Relaxed structures from a DFT study of these cases:
- an O vacancy with added H and NH2 near the interface of SiO2 on Si(001) (model 2)
- an O vacancy near the interface of SiO2 on Si(001) (model 2)

They can include metastable forms and reference structures, such as a clean host or a free molecule. Learned potentials proposed many of the starting structures, and made any amorphous part.

A periodic cell (H9NO83Si167, charge +1, net moment 1 μB), relaxed in r2SCAN:
260
Lattice="12.1738 0 0 0 12.1738 0 0.0833 -0.0539 29.9199" pbc="T T T"
H 12.127 8.181 0.059
Si 9.072 6.952 0.213
Si 7.033 10.751 0.54
Si 4.115 5.251 0.668
O 7.855 7.937 0.666
Si 0.943 0.409 0.812
O 8.605 5.579 0.933
H 3.534 1.235 1.116
Si 10.067 3.011 1.089
O 3.869 6.801 1.062
Si 11.168 7.757 1.094
O 2.05 11.424 1.144
Si 4.92 1.764 1.216
Si 0.03 4.099 1.217
Si 10.915 11.646 1.255
Si 7.319 8.847 1.94
O 2.989 9.101 1.892
Si 6.151 0.057 2.212
Si 8.738 4.591 2.232
Si 1.139 2.336 2.295
Si 4.743 3.761 2.371
Si 3.544 7.651 2.418
Si 9.926 1.151 2.481
Si 12.058 6.068 2.464
Si 10.998 9.658 2.465
Si 2.517 10.567 2.457
Si 6.743 4.275 3.537
Si 5.591 8.004 3.51
Si 7.933 0.665 3.635
Si 9.035 9.192 3.62
Si 4.357 11.5 3.616
Si 2.962 3.006 3.68
Si 1.798 6.675 3.707
Si 10.277 5.458 3.822
Si 0.639 10.224 3.83
Si 11.653 1.812 3.873
Si 6.132 6.129 4.899
Si 3.681 1.166 4.979
Si 7.311 2.48 4.993
Si 9.64 7.352 5.043
Si 4.941 9.717 5.019
Si 8.492 10.998 5.017
Si 2.394 4.837 5.055
Si 0.051 12.107 5.131
Si 10.975 3.654 5.157
Si 1.223 8.429 5.169
Si 4.294 5.482 6.312
Si 1.897 0.563 6.421
Si 5.49 1.832 6.355
Si 9.116 3.033 6.428
Si 7.86 6.707 6.407
Si 11.5 7.889 6.432
Si 3.103 9.093 6.404
Si 6.707 10.364 6.408
Si 10.333 11.544 6.404
Si 0.617 4.268 6.488
Si 6.102 0.016 7.745
Si 4.883 3.663 7.721
Si 9.739 1.194 7.77
Si 1.247 2.394 7.776
Si 8.505 4.875 7.764
Si 12.14 6.09 7.816
Si 3.682 7.273 7.75
Si 7.282 8.536 7.772
Si 10.931 9.732 7.779
Si 2.484 10.916 7.776
Si 7.925 0.585 9.127
Si 11.582 1.777 9.132
Si 3.063 3.04 9.115
Si 6.696 4.248 9.126
Si 1.828 6.718 9.119
Si 5.469 7.918 9.137
Si 9.108 9.126 9.133
Si 0.611 10.341 9.108
Si 4.297 11.566 9.119
Si 10.32 5.464 9.159
Si 3.664 1.198 10.48
Si 7.294 2.395 10.478
Si 10.943 3.604 10.474
Si 2.43 4.877 10.456
Si 6.111 6.097 10.475
Si 9.723 7.319 10.495
Si 1.21 8.545 10.494
Si 4.884 9.758 10.499
Si 8.533 10.947 10.513
Si 12.188 12.128 10.527
Si 9.124 2.966 11.834
Si 0.591 4.265 11.806
Si 4.276 5.473 11.794
Si 3.026 9.208 11.837
Si 1.859 0.578 11.873
Si 5.478 1.772 11.853
Si 7.918 6.725 11.866
Si 11.536 7.95 11.857
Si 6.712 10.355 11.872
Si 10.364 11.498 11.91
Si 1.243 2.45 13.146
Si 4.88 3.631 13.146
Si 8.498 4.826 13.12
Si 12.095 6.091 13.145
Si 3.676 7.348 13.072
Si 9.721 1.147 13.238
Si 7.367 8.579 13.258
Si 2.444 10.963 13.34
Si 6.047 12.128 13.274
Si 10.971 9.7 13.366
Si 1.817 6.751 14.333
Si 11.61 1.817 14.483
Si 3.075 3.032 14.506
Si 6.7 4.224 14.497
Si 10.261 5.463 14.526
Si 5.463 7.962 14.464
Si 7.88 0.522 14.617
Si 9.149 9.139 14.803
Si 0.613 10.384 14.76
Si 4.278 11.507 14.756
Si 2.532 5.004 15.665
Si 6.156 6.139 15.724
Si 10.948 3.63 15.811
Si 7.394 2.446 15.869
Si 9.171 7.014 15.923
Si 1.393 8.43 15.911
Si 3.672 1.283 15.977
Si 12.156 0.161 16.052
Si 4.933 9.583 16.108
Si 8.505 11.004 16.189
O 7.612 6.628 16.375
Si 0.671 4.389 16.927
Si 11.69 7.474 16.934
Si 4.168 6.008 17.047
Si 5.569 1.977 17.218
Si 9.341 2.62 17.214
Si 10.107 0.297 17.284
H 9.758 6.83 17.3
Si 3.336 8.253 17.304
Si 1.825 0.853 17.381
Si 6.792 9.959 17.561
N 12.211 5.901 17.865
O 5.316 3.321 18.104
O 11.307 8.352 18.244
H 2.201 11.87 18.23
O 6.014 0.832 18.271
H 11.402 5.597 18.416
Si 1.494 2.929 18.536
H 0.722 6.206 18.562
O 9.164 3.427 18.663
Si 4.275 4.388 18.725
O 3.048 8.551 18.896
Si 6.04 11.593 19.042
O 2.891 3.599 19.071
O 8.914 7.828 19.35
Si 7.348 8.368 19.334
O 9.827 10.223 19.27
Si 10.278 8.703 19.442
O 6.328 7.095 19.487
Si 10.472 11.7 19.453
O 4.55 11.326 19.635
O 0.439 2.993 19.771
O 12.054 11.68 19.863
O 4.889 4.949 20.107
Si 8.905 3.233 20.262
O 7.084 11.705 20.281
O 7.883 2.006 20.477
Si 2.996 8.335 20.506
H 7.168 9.169 20.566
O 9.657 0.138 20.713
Si 5.436 6.369 20.655
O 2.342 0.031 20.778
O 11.108 8.592 20.802
O 1.51 7.816 20.895
O 10.315 2.904 20.977
O 8.261 4.525 20.994
O 4.153 7.306 20.986
Si 3.664 11.271 20.983
Si 8.109 0.509 21.051
Si 11.9 2.762 21.207
O 3.215 9.744 21.241
Si 0.769 12.101 21.168
O 0.195 1.319 21.743
Si 0.083 7.865 21.671
O 11.751 6.335 21.766
O 6.339 6.008 21.95
O 4.565 11.735 22.227
O 0.154 3.841 22.307
Si 7.358 4.794 22.333
O 0.671 10.98 22.295
H 7.902 0.418 22.497
O 6.602 3.416 22.751
Si 12.031 5.28 22.956
O 0.129 8.617 23.106
Si 12.237 10.184 23.546
O 8.258 5.226 23.608
O 1.165 5.802 23.718
Si 4.607 0.014 23.777
O 4.978 1.579 23.76
O 10.724 10.714 23.777
O 10.821 5.311 24.003
Si 6.131 2.642 24.103
O 3.146 11.906 24.413
Si 9.446 4.785 24.628
O 5.722 11.398 24.62
O 9.578 3.17 24.718
O 7.356 1.85 24.823
O 8.218 10.643 24.759
O 6.337 8.88 24.949
O 0.986 10.444 24.854
O 3.253 5.214 25.004
O 5.62 6.356 24.955
Si 9.742 11.085 25.016
O 5.513 3.748 25.092
O 9.693 0.531 25.207
Si 1.671 5.407 25.192
Si 6.741 10.392 25.346
Si 8.863 1.908 25.433
Si 4.758 5.1 25.503
Si 2.397 10.96 25.484
O 0.985 3.982 25.599
Si 6.066 7.602 25.883
O 3.335 9.702 25.877
O 9.232 5.446 26.09
O 1.3 6.625 26.197
O 10.319 10.172 26.215
O 2.926 2.461 26.544
O 7.405 7.244 26.712
O 0.462 1.559 26.812
Si 1.39 2.913 26.761
O 4.881 7.91 26.938
O 2.144 11.743 26.87
O 8.799 2.225 27.013
O 6.687 10.543 26.976
O 4.737 5.166 27.119
H 3.633 2.644 27.172
Si 8.294 6.022 27.279
Si 3.749 8.997 27.286
O 12.033 8.506 27.494
Si 1.108 7.435 27.59
Si 11.135 9.873 27.569
Si 0.906 0.231 27.665
O 7.314 4.814 27.759
O 12.003 11.216 27.847
O 2.442 8.3 27.93
O 5.435 2.922 28.078
O 1.156 3.698 28.138
Si 5.778 4.514 28.154
O 5.517 0.299 28.26
O 4.429 10.062 28.314
Si 5.845 10.873 28.353
O 9.286 0.148 28.492
Si 8.889 1.719 28.53
O 9.162 6.591 28.527
O 0.932 6.283 28.733
O 10.009 9.783 28.756
Si 5.873 1.68 29.038
O 1.284 0.739 29.16
O 7.468 1.83 29.287
Si 1.321 4.79 29.296
O 9.891 2.643 29.399
O 5.501 5.13 29.613
Si 9.398 11.091 29.581
O 2.891 4.721 29.754

A periodic cell (H9NO83Si167, charge +1, net moment 1 μB), relaxed in r2SCAN:
260
Lattice="12.1738 0 0 0 12.1738 0 0.0833 -0.0539 29.9199" pbc="T T T"
H 12.119 8.184 0.052
Si 9.061 6.951 0.202
Si 7.024 10.75 0.536
Si 4.104 5.25 0.657
O 7.845 7.936 0.657
Si 0.928 0.412 0.814
O 8.597 5.578 0.925
O 3.862 6.8 1.049
H 3.522 1.232 1.114
Si 10.058 3.01 1.086
Si 11.158 7.757 1.083
O 2.038 11.424 1.134
Si 4.907 1.762 1.21
Si 0.021 4.097 1.209
Si 10.904 11.646 1.255
Si 7.31 8.844 1.934
O 2.979 9.099 1.878
Si 6.142 0.056 2.205
Si 8.729 4.591 2.225
Si 1.129 2.337 2.292
Si 4.733 3.76 2.361
Si 3.535 7.649 2.405
Si 2.507 10.564 2.444
Si 9.916 1.152 2.478
Si 12.049 6.068 2.454
Si 10.987 9.655 2.458
Si 6.733 4.271 3.528
Si 5.582 7.999 3.499
Si 7.924 0.661 3.629
Si 9.027 9.187 3.614
Si 4.348 11.495 3.605
Si 2.954 3.005 3.671
Si 1.791 6.674 3.695
Si 10.27 5.457 3.814
Si 0.631 10.222 3.82
Si 11.644 1.813 3.87
Si 6.124 6.125 4.889
Si 3.671 1.16 4.965
Si 7.303 2.476 4.984
Si 2.387 4.837 5.043
Si 9.634 7.348 5.037
Si 4.932 9.712 5.007
Si 8.486 10.992 5.011
Si 0.043 12.105 5.122
Si 10.968 3.655 5.152
Si 1.216 8.428 5.159
Si 5.48 1.823 6.339
Si 4.286 5.477 6.302
Si 1.89 0.561 6.411
Si 9.108 3.029 6.418
Si 7.852 6.7 6.397
Si 11.497 7.885 6.426
Si 3.097 9.091 6.395
Si 6.697 10.356 6.396
Si 10.33 11.537 6.396
Si 0.615 4.267 6.479
Si 6.089 0.007 7.729
Si 4.872 3.651 7.704
Si 3.672 7.27 7.74
Si 9.734 1.189 7.756
Si 1.245 2.394 7.766
Si 8.496 4.868 7.755
Si 12.14 6.086 7.81
Si 7.275 8.528 7.76
Si 10.934 9.726 7.774
Si 2.477 10.915 7.768
Si 7.913 0.577 9.102
Si 11.58 1.77 9.114
Si 3.062 3.033 9.111
Si 6.683 4.232 9.108
Si 10.317 5.452 9.143
Si 1.827 6.713 9.12
Si 5.462 7.914 9.125
Si 9.105 9.118 9.117
Si 0.616 10.331 9.111
Si 4.287 11.569 9.114
Si 3.66 1.198 10.488
Si 7.281 2.379 10.459
Si 10.938 3.591 10.457
Si 2.434 4.87 10.453
Si 6.082 6.079 10.45
Si 9.723 7.309 10.472
Si 1.221 8.536 10.507
Si 4.868 9.753 10.485
Si 8.525 10.944 10.484
Si 12.19 12.128 10.513
Si 9.112 2.943 11.805
Si 0.593 4.241 11.784
Si 4.271 5.472 11.812
Si 7.906 6.701 11.816
Si 11.53 7.94 11.847
Si 6.704 10.368 11.844
Si 1.856 0.559 11.877
Si 5.477 1.779 11.863
Si 3.047 9.186 11.867
Si 10.352 11.508 11.874
Si 1.242 2.435 13.142
Si 8.477 4.804 13.069
Si 12.117 6.07 13.112
Si 3.699 7.332 13.131
Si 9.713 1.138 13.226
Si 4.888 3.642 13.173
Si 7.306 8.544 13.15
Si 10.992 9.733 13.313
Si 6.042 12.125 13.268
Si 2.45 10.946 13.354
Si 10.25 5.428 14.425
Si 1.803 6.73 14.354
Si 11.603 1.796 14.471
Si 3.07 3.022 14.511
Si 6.724 4.253 14.517
Si 5.531 7.953 14.521
Si 7.868 0.529 14.609
Si 0.617 10.347 14.76
Si 4.281 11.502 14.752
Si 9.575 9.28 15.173
Si 2.552 4.994 15.678
Si 10.943 3.63 15.765
Si 6.323 6.17 15.811
Si 7.395 2.456 15.865
Si 9.349 7.032 15.879
Si 12.127 0.134 16.044
Si 3.666 1.27 15.978
Si 1.185 8.323 15.959
Si 4.87 9.573 16.115
H 10.751 9.437 16.161
Si 8.444 11.072 16.247
O 7.839 6.59 16.46
Si 0.667 4.35 16.909
Si 4.216 6.014 17.044
Si 11.437 7.352 17.097
Si 5.564 1.982 17.213
Si 9.345 2.653 17.208
Si 10.083 0.34 17.308
Si 3.23 8.215 17.288
Si 1.814 0.806 17.371
Si 6.728 9.957 17.578
N 12.147 5.774 17.912
O 5.31 3.316 18.113
H 2.188 11.813 18.208
O 6.029 0.834 18.253
Si 1.482 2.881 18.511
H 11.4 5.39 18.499
O 11.32 8.129 18.519
O 9.169 3.486 18.646
H 0.663 6.123 18.584
Si 4.254 4.381 18.716
O 2.995 8.521 18.89
O 2.869 3.581 19.036
Si 6.009 11.607 19.047
O 9.87 10.2 19.191
O 8.839 7.852 19.419
Si 7.274 8.383 19.369
O 6.253 7.108 19.506
Si 10.465 11.688 19.451
Si 10.226 8.685 19.561
O 4.513 11.384 19.633
O 0.422 2.957 19.744
O 12.041 11.679 19.884
O 4.836 4.94 20.113
Si 8.894 3.249 20.238
O 7.049 11.712 20.29
O 7.894 1.999 20.416
Si 2.933 8.341 20.503
H 7.064 9.191 20.592
O 9.629 0.083 20.719
Si 5.365 6.364 20.667
O 2.317 0.05 20.798
O 1.426 7.895 20.904
Si 8.094 0.515 21.036
O 10.299 2.909 20.959
O 8.231 4.525 20.983
O 4.066 7.285 20.999
O 10.976 8.684 20.977
Si 3.637 11.287 20.985
Si 11.885 2.765 21.186
O 3.204 9.753 21.212
Si 0.746 12.111 21.191
Si 12.196 7.92 21.724
O 0.165 1.331 21.757
O 11.708 6.38 21.778
O 6.29 5.996 21.949
O 4.541 11.724 22.236
O 0.145 3.876 22.253
Si 7.327 4.793 22.321
O 0.662 10.993 22.323
H 7.881 0.473 22.483
O 6.591 3.404 22.74
Si 12.007 5.296 22.937
O 0.136 8.633 23.176
O 8.232 5.231 23.592
Si 12.225 10.208 23.581
O 1.14 5.808 23.708
Si 4.588 0.017 23.781
O 4.956 1.582 23.75
O 10.709 10.736 23.79
O 10.799 5.294 23.985
Si 6.109 2.642 24.095
O 3.131 11.92 24.427
Si 9.419 4.786 24.612
O 5.705 11.406 24.627
O 9.543 3.172 24.712
O 7.325 1.851 24.831
O 8.199 10.644 24.758
O 6.313 8.885 24.944
O 0.962 10.486 24.893
O 3.23 5.223 24.994
O 5.599 6.361 24.95
Si 9.719 11.094 25.024
O 5.49 3.756 25.073
O 9.664 0.537 25.219
Si 1.648 5.412 25.181
Si 6.722 10.394 25.346
Si 8.832 1.914 25.436
Si 4.735 5.105 25.493
Si 2.387 10.98 25.506
O 0.964 3.985 25.586
Si 6.046 7.607 25.878
O 3.318 9.713 25.885
O 9.212 5.455 26.072
O 1.279 6.626 26.19
O 10.296 10.178 26.222
O 2.915 2.479 26.517
Si 1.376 2.917 26.746
O 7.387 7.25 26.706
O 0.452 1.561 26.805
O 4.861 7.91 26.934
O 2.152 11.76 26.898
O 8.776 2.235 27.016
O 6.672 10.538 26.977
O 4.716 5.162 27.109
H 3.616 2.627 27.161
Si 8.276 6.026 27.267
Si 3.733 8.999 27.289
O 12.017 8.508 27.489
Si 1.09 7.436 27.585
Si 11.123 9.877 27.568
Si 0.894 0.239 27.669
O 7.296 4.816 27.742
O 11.996 11.218 27.842
O 2.425 8.298 27.928
O 5.426 2.917 28.067
O 1.147 3.7 28.126
Si 5.763 4.51 28.14
O 5.505 0.296 28.257
O 4.417 10.057 28.321
Si 5.832 10.869 28.354
O 9.275 0.151 28.489
Si 8.874 1.722 28.53
O 9.147 6.59 28.515
O 0.916 6.282 28.726
O 10.002 9.786 28.76
Si 5.861 1.678 29.032
O 1.258 0.755 29.165
O 7.454 1.828 29.289
Si 1.309 4.789 29.286
O 9.878 2.645 29.396
O 5.489 5.125 29.601
Si 9.387 11.095 29.579
O 2.878 4.721 29.746

A periodic cell (H9NO83Si167, charge +2), relaxed in r2SCAN:
260
Lattice="12.1738 0 0 0 12.1738 0 0.0833 -0.0539 29.9199" pbc="T T T"
H 12.121 8.185 0.06
Si 9.057 6.95 0.201
Si 7.027 10.752 0.542
Si 4.1 5.248 0.656
O 7.844 7.94 0.655
Si 0.923 0.416 0.821
O 8.588 5.583 0.932
H 3.517 1.23 1.119
Si 10.054 3.013 1.091
O 3.854 6.798 1.053
Si 11.153 7.757 1.085
O 2.032 11.427 1.14
Si 4.903 1.76 1.211
Si 0.017 4.098 1.213
Si 10.9 11.65 1.263
Si 7.308 8.843 1.932
O 2.972 9.1 1.886
Si 6.138 0.057 2.209
Si 8.721 4.592 2.227
Si 1.121 2.339 2.301
Si 4.727 3.759 2.362
Si 3.528 7.649 2.406
Si 2.501 10.566 2.447
Si 9.909 1.155 2.485
Si 12.041 6.068 2.457
Si 10.981 9.655 2.461
Si 6.725 4.271 3.529
Si 5.576 7.999 3.499
Si 7.915 0.664 3.634
Si 9.02 9.187 3.616
Si 4.342 11.499 3.608
Si 2.948 3.007 3.674
Si 1.782 6.675 3.697
Si 10.261 5.458 3.817
Si 0.622 10.223 3.823
Si 11.634 1.815 3.876
Si 6.114 6.124 4.889
Si 3.663 1.163 4.97
Si 7.292 2.478 4.988
Si 2.378 4.837 5.045
Si 9.624 7.349 5.038
Si 4.924 9.713 5.007
Si 8.476 10.993 5.011
Si 0.034 12.105 5.126
Si 10.955 3.656 5.157
Si 1.207 8.428 5.16
Si 5.47 1.828 6.347
Si 4.276 5.478 6.302
Si 1.88 0.562 6.413
Si 9.094 3.033 6.424
Si 7.84 6.701 6.397
Si 11.485 7.887 6.425
Si 3.088 9.092 6.394
Si 6.687 10.358 6.397
Si 10.318 11.541 6.398
Si 0.603 4.269 6.481
Si 6.08 0.009 7.733
Si 4.863 3.658 7.713
Si 3.664 7.27 7.737
Si 9.719 1.192 7.761
Si 1.231 2.395 7.767
Si 8.48 4.873 7.761
Si 12.125 6.088 7.81
Si 7.261 8.528 7.759
Si 10.918 9.728 7.772
Si 2.469 10.916 7.766
Si 7.901 0.58 9.112
Si 11.565 1.778 9.117
Si 3.047 3.035 9.111
Si 6.668 4.246 9.123
Si 10.302 5.457 9.147
Si 1.816 6.714 9.11
Si 5.447 7.913 9.126
Si 9.088 9.119 9.115
Si 0.601 10.337 9.101
Si 4.277 11.565 9.114
Si 2.42 4.876 10.449
Si 3.651 1.196 10.481
Si 7.266 2.387 10.465
Si 10.923 3.599 10.465
Si 6.076 6.098 10.475
Si 9.7 7.313 10.475
Si 1.204 8.538 10.487
Si 4.862 9.752 10.487
Si 8.507 10.938 10.49
Si 12.172 12.129 10.508
Si 9.098 2.948 11.812
Si 0.584 4.253 11.788
Si 4.247 5.471 11.816
Si 7.893 6.723 11.846
Si 11.519 7.945 11.829
Si 3.017 9.191 11.847
Si 1.836 0.574 11.864
Si 5.459 1.781 11.861
Si 6.684 10.361 11.852
Si 10.341 11.498 11.873
Si 1.235 2.447 13.14
Si 8.457 4.809 13.083
Si 12.09 6.088 13.111
Si 3.675 7.35 13.118
Si 9.691 1.125 13.216
Si 4.864 3.638 13.173
Si 7.338 8.582 13.227
Si 10.954 9.7 13.321
Si 2.434 10.951 13.331
Si 6.026 12.127 13.263
Si 11.59 1.785 14.438
Si 10.248 5.404 14.441
Si 1.771 6.746 14.36
Si 3.051 3.036 14.526
Si 6.699 4.232 14.519
Si 5.486 7.954 14.503
Si 7.857 0.509 14.612
Si 9.116 9.172 14.735
Si 0.563 10.401 14.744
Si 4.255 11.519 14.744
Si 2.522 5.02 15.695
Si 10.922 3.583 15.757
Si 6.242 6.155 15.785
Si 9.234 7.038 15.801
Si 7.386 2.435 15.867
Si 1.424 8.492 15.878
Si 12.137 0.159 16.033
Si 3.658 1.279 15.991
Si 4.883 9.597 16.092
Si 8.477 10.986 16.187
O 7.754 6.602 16.416
H 12.126 7.896 16.77
Si 0.649 4.288 16.885
Si 4.188 6.021 17.066
Si 5.561 1.993 17.223
Si 9.335 2.597 17.209
Si 10.091 0.28 17.261
Si 3.314 8.245 17.344
Si 1.821 0.775 17.383
Si 10.947 7.026 17.43
Si 6.717 9.991 17.56
N 12.019 5.614 17.983
O 5.313 3.365 18.066
H 2.196 11.763 18.193
O 6.017 0.9 18.323
Si 1.483 2.845 18.508
H 11.433 5.08 18.636
H 0.539 6.051 18.599
O 9.199 3.411 18.659
Si 4.24 4.378 18.722
O 10.593 7.472 18.921
O 3.027 8.554 18.924
O 10.304 10.036 18.942
O 2.871 3.547 19.018
Si 5.998 11.632 19.037
Si 10.6 11.591 19.353
O 6.238 7.086 19.539
Si 6.944 8.569 19.533
O 4.514 11.384 19.633
O 0.406 2.981 19.721
Si 10.046 8.713 19.819
O 12.142 11.765 19.848
O 4.807 4.917 20.127
O 8.482 8.472 20.087
Si 8.917 3.167 20.256
O 7.071 11.632 20.256
O 7.989 1.866 20.424
Si 2.942 8.352 20.544
H 6.173 9.316 20.547
O 9.657 11.99 20.611
Si 5.345 6.331 20.696
O 2.374 0.069 20.841
O 1.411 7.944 20.895
Si 8.176 0.364 21.005
O 10.322 2.851 20.981
O 8.219 4.441 20.966
O 4.042 7.256 21.025
Si 3.681 11.289 21.016
O 10.995 8.805 21.098
Si 0.799 -0.03 21.206
Si 11.914 2.783 21.192
O 3.235 9.757 21.252
O 0.237 1.371 21.774
O 11.699 6.447 21.814
Si 12.216 7.976 21.785
O 6.29 5.945 21.951
O 0.156 3.939 22.208
O 4.608 11.715 22.25
Si 7.333 4.744 22.317
O 0.656 11.013 22.315
H 8.015 0.298 22.456
O 6.599 3.359 22.734
Si 12.01 5.333 22.946
O 0.214 8.668 23.235
O 8.249 5.2 23.569
Si 0.071 10.25 23.606
O 1.148 5.829 23.716
Si 4.617 0.009 23.8
O 4.959 1.578 23.772
O 10.717 10.745 23.794
O 10.804 5.29 23.989
Si 6.12 2.629 24.109
O 3.152 11.909 24.422
Si 9.424 4.775 24.614
O 9.556 3.163 24.718
O 5.727 11.41 24.658
O 7.339 1.837 24.834
O 8.215 10.636 24.772
O 5.604 6.362 24.949
O 0.962 10.559 24.917
O 3.241 5.217 24.98
O 6.321 8.885 24.951
Si 9.732 11.092 25.038
O 5.516 3.762 25.069
O 9.678 0.534 25.235
Si 1.662 5.415 25.184
Si 8.844 1.908 25.448
Si 6.741 10.387 25.367
Si 4.743 5.102 25.491
Si 2.404 11.004 25.528
O 0.966 3.99 25.578
Si 6.047 7.605 25.882
O 3.307 9.717 25.902
O 9.201 5.452 26.065
O 1.302 6.624 26.202
O 10.318 10.175 26.228
O 2.922 2.513 26.504
Si 1.377 2.925 26.742
O 7.384 7.247 26.715
O 0.46 1.565 26.806
O 4.858 7.909 26.932
O 2.184 11.794 26.916
O 8.777 2.237 27.024
O 6.691 10.526 26.996
O 4.72 5.159 27.106
H 3.61 2.601 27.172
Si 8.274 6.021 27.269
Si 3.735 8.997 27.3
O 12.03 8.506 27.496
Si 1.101 7.433 27.596
Si 11.142 9.877 27.576
Si 0.907 0.25 27.677
O 7.297 4.811 27.748
O 12.022 11.215 27.845
O 2.434 8.295 27.948
O 5.427 2.913 28.07
O 1.14 3.705 28.122
Si 5.762 4.507 28.142
O 5.511 0.292 28.259
O 4.426 10.053 28.329
Si 5.84 10.866 28.364
O 9.28 0.152 28.492
Si 8.875 1.721 28.537
O 9.149 6.582 28.517
O 0.914 6.281 28.737
O 10.018 9.791 28.766
Si 5.863 1.675 29.034
O 1.254 0.77 29.176
O 7.455 1.824 29.298
Si 1.306 4.786 29.288
O 9.878 2.645 29.403
O 5.484 5.123 29.602
Si 9.393 11.095 29.581
O 2.873 4.713 29.75
